Computed values

r²SCAN+rVV10 predicts that one Se atom on free-standing graphene with a divacancy whose 4 rim atoms are replaced by O (remark: bonds of the sheet break open; the atom probably desorbs more easily than it passes) has a zero-point correction to the barrier to pass through the sheet from where it lands of 0.01 eV.